{"formula": "Br6KNaTe", "sg": "P312, No. 149", "xc": "DFT (PBEsol)", "calculated electronic band gap [eV]": 2.6}